When N2H8Ge7O15 [No. 15] is calculated with r²SCAN + SOC, the spin splitting ΔEVB is 0.00 meV, the VB spin-splitting coefficient α is 0.00 eV Å, the CB spin splitting is 0.00 meV and the coefficient α of the linear-in-k spin splitting in the conduction band is 0.00 eV Å. We ran r²SCAN+rVV10 on KPuCl6 [C2/m] and found that its magnetization M is 0.0 Bohr magnetons per atom. We ran DFT-r2SCAN on IrZn [C2/m] and found that its dNN(Ir–Zn) is 2.60 angstrom. When CuPbTlBr4 [No. 11] is calculated with r²SCAN+rVV10, the Bader volume averaged over Tl sites is 31.5 Å³, the Bader volume averaged over Pb sites is 24.6 Å³, the Bader volume averaged over Cu sites is 14.3 Å³ and the Bader volume averaged over Br sites is 33.9 Å³. We ran DFT-r2SCAN on Al2ScCON [No. 166] and found that its electric field gradient Vzz at N is -0.82 ×10²¹ V/m², its asymmetry parameter η of the N EFG tensor is 0.00, its N quadrupolar coupling magnitude is 0.404 MHz and its highest pure quadrupole resonance frequency of nitrogen is 0.303 MHz. We ran DFT-r2SCAN on La2Cu2As3O [P21/m] and found that its La 5d projected DOS at the Fermi level (states/eV per La atom) is 0.25, its La 4f projected DOS at the Fermi level (states/eV per La atom) is 0.089, its Cu 3d projected DOS at the Fermi level (states/eV per Cu atom) is 0.37, its As 4s projected DOS at the Fermi level (states/eV per As atom) is 0.018, its As 4p projected DOS at the Fermi level (states/eV per As atom) is 0.69 and its O 2p projected DOS at the Fermi level (states/eV per O atom) is 0.065. When LaCoGe [P4/nmm] is calculated with DFT-r2SCAN, the volume scaling exponent of the magnetic moment is 1.14 and the K is 61.4 GPa. We ran DFT-HSE06 on AuCs3Se2 [No. 167] and found that its theoretical smallest direct band-gap energy Eg,dir is 2.86 eV, its theoretical E_gap with SO coupling is 2.73 eV and its theoretical minimum direct band gap with spin-orbit coupling is 2.73 eV. When NbTaZr2Ge2 [No. 71] is calculated with DFT-r2SCAN, the Bader volume averaged over Zr sites is 15.9 Å³, the Bader volume averaged over Ta sites is 17.4 Å³, the Bader volume averaged over Nb sites is 16.4 Å³ and the Bader volume averaged over Ge sites is 23.1 Å³. We ran DFT-r2SCAN on francisite-type YCu3O8Se2Cl and found that its effective mass of electrons is 3.60 m₀. We ran r²SCAN+rVV10 on Sr3B2Se6 [No. 15] and found that its splitting of the top two valence bands is 0.06 eV. We ran DFT-r2SCAN on IrRh2Se6 [No. 12] and found that its reflectance (λ = 450 nm) is 51 %, its reflectance (λ = 550 nm) is 53 %, its reflectance (λ = 633 nm) is 49 % and its reflectance (λ = 650 nm) is 48 %. We ran DFT-r2SCAN on NaRbSO4 [No. 11] and found that its theoretical smallest direct band-gap energy Eg,dir is 6.21 eV. We ran DFT-r2SCAN on Sc4Mg3Co [P4/mmm] and found that its dNN(Sc–Co) is 2.73 angstrom and its dNN(Sc–Mg) is 3.18 angstrom. We ran DFT-r2SCAN on GaAu8 [No. 71] and found that its mean atomic volume is 17 A^3/atom. We ran DFT-r2SCAN on AgNiMg4La2 [No. 38] and found that its La 5d electron count per atom (filled states) is 2.8, its centre of gravity of the occupied La 5d states with respect to the Fermi energy is -1.61 eV, its La 4f electron count per atom (filled states) is 0.2, its centre of gravity of the occupied La 4f states with respect to the Fermi energy is -1.14 eV, its Ni 3d electron count per atom (filled states) is 9.0 and its centre of gravity of the occupied Ni 3d states with respect to the Fermi energy is -1.63 eV. We ran DFT-HSE06 on C12H20AuF6N4Sb [No. 2] and found that its theoretical smallest direct band-gap energy Eg,dir is 4.42 eV, its theoretical E_gap with SO coupling is 4.27 eV and its theoretical minimum direct band gap with spin-orbit coupling is 4.34 eV. When MgMn3Se4 [Pmn21] is calculated with r²SCAN+rVV10, the dNN(Mn–Se) is 2.51 angstrom and the dNN(Mg–Se) is 2.56 angstrom. We ran DFT-r2SCAN on ordered Ni3Ga0.5Al0.5 [No. 123] and found that its imaginary part of the dielectric constant due to interband transitions at 3 eV is 9.4 and its imaginary part of the dielectric constant due to interband transitions at 5 eV is 7.5. We ran DFT-r2SCAN on BiCmO2Cl2 [No. 99] and found that its dNN(Bi–O) is 2.29 angstrom, its Cm–O nearest-neighbor distance is 2.36 angstrom and its Cm–Cl nearest-neighbor distance is 3.01 angstrom. When Fe2MnB4 [No. 71] is calculated with DFT-r2SCAN, the shortest B–B distance is 1.73 angstrom, the dNN(Fe–B) is 2.10 angstrom and the dNN(Mn–B) is 2.25 angstrom. We ran r²SCAN+rVV10 on Hf4BTe5 [No. 12] and found that its ωp is 2.42 eV, its rms band velocity at the Fermi level is 4.11 ×10⁵ m/s, its interconnect figure of merit ρλ is 36.2 ×10⁻¹⁶ Ω m², its minimum plasma energy ħω_p is 1.57 eV, its maximum plasma frequency is 3.25 eV and its product of bulk resistivity and mean free path (ρ0λ) along the optimal axis is 20.9 ×10⁻¹⁶ Ω m². When La6Au5Ge [Immm] is calculated with DFT-r2SCAN, the unscreened intraband plasma energy is 3.01 eV, the minimum unscreened ħω_p over polarizations is 2.93 eV, the first (lowest) plasmon energy is 12.04 eV, the negative of the ratio of the real to the imaginary part of the permittivity at 633 nm is 0.56, the solar energy absorption of an opaque layer is 39 % and the luminous transmittance of a 10 nm thick film is 36 %. We ran DFT-HSE06 on NpBa2TlF8 [No. 119] and found that its theoretical band gap is 3.3 eV.